Simulation summary

At the r²SCAN+rVV10 level, interstitial Mn in alpha-GeTe in R3m shows a d_NN(Mn–Te) at q = +2 of 2.69 Å and a d_NN(Mn–Te) at q = +1 of 2.70 Å.